Calculated properties

α-Al2O3 in R-3c, C on O's site next to Ge on Al's site, charge 0, spin 1/2, about C1 symmetry, nucleus: Al with 5 O at 1.85 to 2.03 Å and 1 C at 2.00 Å, 2.0 Å from the atom with the most spin by HSE (remark: the isotropic part lacks core polarization) -> smallest-magnitude principal value of the ²⁷Al hyperfine tensor 22.2 MHz, aluminum-27 A-tensor principal value ranked second by magnitude 22.5 MHz, principal ²⁷Al hyperfine coupling of largest magnitude 36.7 MHz
*CH3CCH → *CH3CC + *H over W(110) by rev-vdW-DF2 (remark: this method missed its lab check) -> activation barrier relative to the adsorbed reactant 1.12 eV, saddle-point energy with respect to the gaseous reactant -3.29 eV